Calculated properties

* Ti₄C₃O (Cmmm): GGA-PBEsol electrical resistivity at 300 K 15.4 uOhm cm
* Nb₅VMo₂ (C2), under uniaxial strain of -1.5% in the [100] direction: r²SCAN (remark: without LO-TO splitting) highest-frequency Γ mode without LO–TO splitting 246 cm⁻¹
* YW₅ (P2/m): GAM volume per atom 17.2 A^3/atom
* ordered Mg₀.₂₅Zn₁.₇₅Si (P4̄3m): r²SCAN density 4.806 g/cc, average nearest-neighbor distance 2.537 Å, cell length a 5.900 Å, mean Mg–neighbor distance (4 nearest neighbors) 2.610 Å, mean Zn–neighbor distance (4 nearest neighbors) 2.547 Å
* Na3LiB2F10 (C2/m): r²SCAN average high-frequency dielectric constant 1.720, mean long-wavelength refractive index 1.312
* Al₃Se₂S₂ (C2/m): HSE DOS near E_F (about ±0.4 eV) 0.180 states/eV per atom, VRH shear modulus G 42.83 GPa, aggregate Young's modulus Y (VRH) 105.7 GPa, max. Γ phonon freq. (computed cell) 394.8 cm⁻¹, ν_VRH 0.234, longitudinal sound speed in the polycrystalline material 5.696 km/s
* HfRuIrAl (F4̄3m): DFT-LDA formation energy -0.99 eV atom⁻¹
* L12 Pt3In (Pm-3m), -0.8% biaxial strain in the (111) plane: HISS (remark: without LO-TO splitting) highest-frequency Γ mode without LO–TO splitting 197 cm⁻¹
* Ti₃Ge₅As (C2): r²SCAN average of the 10 shortest interatomic distances from the Ti site 2.773 Å
* ordered Mg₀.₅Hg₀.₅S (Pmc2₁): HSE calculated bandgap energy 2.20 eV
* ordered K₀.₅Na₀.₅Mg₀.₂₅Zn₀.₇₅P (Fmm2): MACE-MPA-0 (machine-learned potential) (remark: without LO-TO splitting) highest-frequency Γ mode without LO–TO splitting 313 cm⁻¹
* B₃N₂P (I4̄m2): GFN1-xTB (tight binding) bulk modulus 277 GPa
* potassium iodate (Pmn2₁): r²SCAN max. Γ phonon freq. (computed cell) 800.0 cm⁻¹
* Y₅InN₆ (P2/m), +2.4% (010) biaxial strain, out-of-plane dimension fixed: HSE calculated smallest valence-to-conduction band gap at the same k-point 1.609 eV, energy difference ΔE with respect to the unstrained lattice 20.31 meV atom⁻¹, average in-plane stress (tensile positive) 9.053 GPa
* pyrite-type GeN₂, (001) plane strained biaxially by +1.5%: RS-DDH calculated smallest valence-to-conduction band gap at the same k-point 3.989 eV
* Ta₂RhAu (P4/mmm): BEEF-vdW volume per atom 16.8 A^3/atom